First-principles data

1. Ta3WMo2 (space group P4/mmm), (110) surface plane, thickness t = 9.0 Å: vdW-DF electronic density of states near the Fermi level (within about 0.2 eV) 0.860 states/eV per atom
2. L12 MnPt3, (311) surface plane, thickness t = 3.5 Å: PBEsol electronic density of states near the Fermi level (within about 0.2 eV) 1.119 states/eV per atom, degree of spin polarisation around EF 19.31 %, highest spin moment of any atom 4.069 μB
3. NbWB (space group Cmcm), (001) surface plane, thickness t = 4.7 Å: MGGAC electronic density of states near the Fermi level (within about 0.2 eV) 0.388 states/eV per atom
4. Ag4CuIn3 (space group P3m1): HSE06 electronic density of states near the Fermi level (within about 0.2 eV) 0.268 states/eV per atom
5. Hf2Au3 (space group P4/nmm), (101) surface plane, thickness t = 10.2 Å: LDA electronic density of states near the Fermi level (within about 0.2 eV) 0.657 states/eV per atom
6. NiSnSb (space group R-3m), (0001) surface plane, thickness t = 14.1 Å: rMS-RPBEl electronic density of states near the Fermi level (within about 0.2 eV) 0.573 states/eV per atom
7. NbW5Mo4 (space group P4/mmm): PBEsol (remark: doubtful) electronic density of states near the Fermi level (within about 0.2 eV) 0.586 states/eV per atom
8. LaPdBi2, (101)-oriented slab, around 8 Å in thickness, indices relative to the ordered structure's axes, outermost Bi exchanged for Pb: HSE12 electronic density of states near the Fermi level (within about 0.2 eV) 0.205 states/eV per atom
9. MnCo (space group Pmma), (100) surface plane, thickness t = 9.7 Å: v2-sregTM electronic density of states near the Fermi level (within about 0.2 eV) 1.252 states/eV per atom
10. CuPSe (space group Pnma), (001) surface plane, thickness t = 8.0 Å: HISS electronic density of states near the Fermi level (within about 0.2 eV) 0.471 states/eV per atom
11. full-Heusler TiCo2Sn, (110) surface plane, thickness t = 4.2 Å: PBEsol electronic density of states near the Fermi level (within about 0.2 eV) 1.046 states/eV per atom, highest spin moment of any atom 0.000 μB
12. ScTiNi (space group Pnma), (001) surface plane, thickness t = 11.0 Å: HSE06 electronic density of states near the Fermi level (within about 0.2 eV) 0.588 states/eV per atom
13. Ru5Pt4 (space group I4/mmm), (110) surface plane, thickness t = 11.5 Å: PBEsol electronic density of states near the Fermi level (within about 0.2 eV) 1.000 states/eV per atom
14. Hf4TiN5 (space group I4/m): r2SCAN-L electronic density of states near the Fermi level (within about 0.2 eV) 0.374 states/eV per atom
15. Ti2NbPd8 (space group C2/m), (100) surface plane, thickness t = 13.2 Å: mBEEF electronic density of states near the Fermi level (within about 0.2 eV) 0.652 states/eV per atom
16. HfTaNiSi2 (space group C2/m): r2SCAN electronic density of states near the Fermi level (within about 0.2 eV) 0.447 states/eV per atom
17. CaAuIn (space group Pnma), (100) surface, 3.6 Å film: HSE12 (remark: doubtful) electronic density of states near the Fermi level (within about 0.2 eV) 0.372 states/eV per atom
18. Pt4NiAg (space group P4/mmm): r2SCAN electronic density of states near the Fermi level (within about 0.2 eV) 0.744 states/eV per atom, degree of spin polarisation around EF -16.35 %, highest spin moment of any atom 1.020 μB
19. Ni4Au2Sn7 (space group C2/m), (100) surface, 13.2 Å film: vdW-DF2 electronic density of states near the Fermi level (within about 0.2 eV) 0.473 states/eV per atom
20. Co3PtNi2, (100)-oriented slab, around 11 Å in thickness, indices relative to the ordered structure's axes, outermost Ni exchanged for Fe: HSE06 electronic density of states near the Fermi level (within about 0.2 eV) 0.264 states/eV per atom, degree of spin polarisation around EF -13.56 %, highest spin moment of any atom 3.377 μB
21. Ir2Ni (space group Immm), (001) surface plane, thickness t = 11.7 Å: optB88-vdW electronic density of states near the Fermi level (within about 0.2 eV) 1.483 states/eV per atom
22. U2SbAsSe2 (space group P21/m), (010) surface plane, thickness t = 6.0 Å: r2SCAN electronic density of states near the Fermi level (within about 0.2 eV) 0.535 states/eV per atom, degree of spin polarisation around EF 94.33 %, highest spin moment of any atom 2.375 μB
23. In2Te (space group C2/m), (100) surface plane, thickness t = 12.5 Å: mBEEF electronic density of states near the Fermi level (within about 0.2 eV) 0.223 states/eV per atom
24. Y2IrGa3 (space group P63/mmc), (10-10) surface plane, thickness t = 4.7 Å: PBEsol electronic density of states near the Fermi level (within about 0.2 eV) 0.869 states/eV per atom